Calculated properties

MnNi4 [C2/m] was studied in MEAM (force field), where its cell volume per atom equals 11.2 Å3/atom.

Al6PAs5 [Cm] was studied in PET-OMAD-S (machine-learned potential), where its cell volume per atom equals 22.5 Å3/atom.